Computed values

SbTaAs2Cl2 (space group P-6m2) | rev-vdW-DF2 (remark: doubtful: it includes the strain energy of another functional's geometry) | formation energy -0.21 eV/atom
MnCo2Pt (space group Pmm2) | GGA-PBE | formation energy -0.05 eV/atom
Li6SiWS8 (space group P-42m) | GGA-PBEsol (remark: doubtful: it includes the strain energy of another functional's geometry) | formation energy -0.95 eV/atom
Li6O2ClBr (space group P4/mmm) | MACE-MPA-0 (machine-learned potential) | formation energy -1.84 eV/atom
ordered Sc0.8Ga0.2N (space group R-3m) | GGA-PBE (remark: doubtful: it includes the strain energy of another functional's geometry) | formation energy -1.58 eV/atom
BaPbZr2O6 (space group Amm2) | GGA-PBE (remark: doubtful: it includes the strain energy of another functional's geometry) | formation energy -2.94 eV/atom
InBNAs (space group Cm) | PBE+D3(BJ) | formation energy 0.40 eV/atom
SnPN3 (space group Amm2) | DFT-LDA | formation energy -0.36 eV/atom
ordered InAs0.5Sb0.5 (space group Pmn2_1) | PET-OMat-S (machine-learned potential) | formation energy -0.16 eV/atom
Hf2GeNbO8 (space group Pmm2) | GGA-PBEsol | formation energy -2.81 eV/atom
Fe5Co8C4 (space group Cmmm) | GGA-PBE | formation energy 0.21 eV/atom
In2GaAlS6 (space group Cm) | GGA-PBEsol | formation energy -0.68 eV/atom
ordered Cs0.5Na0.5Cl (space group Cmcm) | r2SCAN meta-GGA | formation energy -2.15 eV/atom
Ag3SI (space group R3) | GGA-PBEsol | formation energy -0.14 eV/atom
Tl2VCS (space group P-6m2), FM state | SCAN (remark: doubtful) | formation energy 0.16 eV/atom
ordered AlSe0.75S0.25 (space group P3m1) | r2SCAN+D3(BJ) | formation energy -0.87 eV/atom
HoMn6Ge6 (space group P6/mmm) | GGA-PBE | formation energy -0.31 eV/atom
zinc silicon nitride (space group P-6m2) | PET-OMAD-S (machine-learned potential) (remark: doubtful: it includes the strain energy of another functional's geometry) | formation energy 0.30 eV/atom
D03 Fe3Ga (space group Fm-3m) | PET-OMat-S (machine-learned potential) | formation energy -0.08 eV/atom
TaNb6P7 (space group R-3m) | vdW-DF-C09 (remark: doubtful: it includes the strain energy of another functional's geometry) | formation energy -0.66 eV/atom
ordered Ba0.75Ca0.25 (space group Pm-3m) | GGA-PBE | formation energy 0.04 eV/atom
Ge3ZrHf2O9 (space group P4/mmm) | MACE-MPA-0 (machine-learned potential) | formation energy -2.23 eV/atom
LiRhAl2 (space group Fm-3m) | GGA-PBE | formation energy -0.71 eV/atom
GeSiO4 (space group P21) | SevenNet-0 (machine-learned potential) | formation energy -2.25 eV/atom
ZrVSe2Te2, free-standing 2D crystal | GGA-PBEsol | formation energy -0.75 eV/atom
yttrium chromite (space group Pm-3m) | GGA-PBEsol (remark: not the ground state) | formation energy -2.63 eV/atom
ThIrPb (space group P-62m) | r2SCAN+rVV10 | formation energy -0.74 eV/atom
KLaSn2Se6 (space group P4/mmm) | PET-OMat-S (machine-learned potential) | formation energy -0.77 eV/atom
TiTaCN (space group R3m) | r2SCAN meta-GGA (remark: doubtful: it includes the strain energy of another functional's geometry) | formation energy -1.27 eV/atom
KTlAl2Cl8 (space group Cmmm) | PET-MAD-S 1.6 (machine-learned potential) | formation energy -1.68 eV/atom
GeSc4Te7 (space group P-3m1) | PET-MAD-S 1.6 (machine-learned potential) (remark: doubtful: it includes the strain energy of another functional's geometry) | formation energy -1.16 eV/atom
Sn2PNCl2, free-standing 2D crystal | PBEsol+D3(BJ) (remark: doubtful: it includes the strain energy of another functional's geometry) | formation energy -0.20 eV/atom